Computed values

BaSrCaMoO6 [F-43m], gap: HSE06 by the Bethe-Salpeter equation (on r2SCAN's bands) => binding energy of the lowest singlet exciton by the Bethe-Salpeter equation 1.029 eV, height of the first bright exciton above the lowest singlet 584 meV, separation of the lowest singlet from the first that isn't dark 584 meV, total oscillator strength of the first bright exciton 1.35 per nm³, best-polarised oscillator strength of the first bright exciton 1.3 per nm³, height of the lowest singlet exciton above the lowest triplet 326.9 meV
(101̄0) ordered Hg₀.₈Cd₀.₂S surface [P3m1, #156] by r2SCAN+rVV10 => surface energy 0.37 J/m2
Fe7Ge3 [C2/m] by r2SCAN+rVV10 => volume 12.4 Å³/atom
Fe7Si4O16 [P21/c] by r2SCAN+U => volume 11.0 Å³/atom
(0001) Ba₃(PO₄)₂ surface [R3̄m, #166] by G0W0@r2SCAN, with the vacuum from r2SCAN => electron affinity by G0W0 -2.10 eV, ionisation energy by G0W0 at the most stable face 6.18 eV
Sr₂PdZn [R3m, #160] by r2SCAN => volume 33.4 Å³/atom
(1 1 1) V₂CrRe surface [Fm3̄m, #225] by r2SCAN => surface energy 3.18 J/m2
SrHf(BO₃)₂ [R3̄, #148] by r2SCAN => volume 12.1 Å³/atom
(0 0 1) Bi-II surface by r2SCAN+rVV10 => surface energy 0.37 J/m2; vs lab value: Bi (phase not stated): mean surface energy = 0.55 J/m² (523 K, approximate value)
Mg₃TiO₄ [Pm3̄m, #221] by r2SCAN => net magnetic moment 0.00 μB/atom
Y₂Co₁₅Ga₂ [R3̄m, #166] by r2SCAN => largest atomic moment 1.84 μB, magnetisation 1.14 T, size of the spin polarisation at Fermi level 51 %, lead of parallel spins over the best other order 131 meV per magnetic atom
CdTe by r2SCAN => density 5.66 g/cm³, energy above competing phases -336 meV/atom, cohesive energy 2.24 eV/atom; vs lab value: density = 5.8 g/cm³ (zincblende, 300 K), cohesive energy = 2.06 eV per atom (heats of formation)
Cu₉Au₂Ge [P4/mmm, #123] by r2SCAN => volume 12.8 Å³/atom
Sc₅TaC₄ [C2, #5] by r2SCAN => volume 15.1 Å³/atom
SrSiO3 [Pm-3m], In on Si's site by the study of a defect (r2SCAN, against HSE06's band edges, with one trapped carrier's self-interaction removed) => defect's formation energy in mid-gap, under the growth that favours it -0.23 eV
(1 0 0) B1 YS surface by r2SCAN+rVV10 => surface energy 0.83 J/m2
BaZn2V2O8 [P-3], (10-11) surface by r2SCAN+U => ionization energy 6.84 eV
(101̄2) Sc₅Sn₃ surface [P6₃/mcm, #193] by r2SCAN => surface energy 1.18 J/m2
Ca₂Pd₂Ge [Fdd2, #43] by r2SCAN => bulk modulus 66 GPa
La₈Rh₅Cu [I4̄, #82] by r2SCAN => net magnetic moment 0.00 μB/atom
Ca2DyRuO6 [C2/m] by r2SCAN+rVV10 => mean electron effective mass 0.97 m_e
ordered Ba₂.₅Ca₀.₅Mo₂O₉ [C2, #5] by HSE06 => volume 14.7 Å³/atom
BeFe8Ga7Te8O48 [P1] by HSE06 => formation energy -1.38 eV/atom
ordered Mg₀.₅Cd₀.₅O [R3̄m, #166], interstitial Ni atom by r2SCAN => binding energy of one added Ni atom -4.41 eV, volume that one added Ni atom takes up 20.6 Å³, change of the cell's net moment with one Ni atom added 0.00 μB
Y₂Pt₅Ge₃ [C2/c, #15], without spin polarization by r2SCAN => volume 18.1 Å³/atom
Sc2NbCrC3 [C2/m] by r2SCAN => bulk modulus 147 GPa
WMnP₂ [P2₁/m, #11] by r2SCAN => bulk modulus 116 GPa
Mg4Al3Os(HPO4)4(PO4)4·8H2O [P1] by r2SCAN => formation energy -2.00 eV/atom
(0 0 1) ordered Hg₀.₄Cd₀.₆Se₀.₂S₀.₈ surface [I4̄m2, #119] by r2SCAN+rVV10 => surface energy 0.28 J/m2
Ag₄Ir₃W(SO₄)₈ [P1̄, #2] by r2SCANh => formation energy -1.16 eV/atom
ordered Hf₀.₂₅Zr₀.₇₅O₂ [I4̄2m, #121], interstitial Ga atom by r2SCAN, against HSE06's band edges => defect's donor level, below the conduction-band bottom 1.14 eV, defect's acceptor level, above the valence-band top 4.69 eV, defect's deepest level, from the nearer band edge 1.16 eV
wurtzite ZnS [P6₃mc, #186], interstitial N atom by r2SCAN, against HSE06's band edges => defect's acceptor level, above the valence-band top 1.89 eV, defect's deepest level, from the nearer band edge 1.55 eV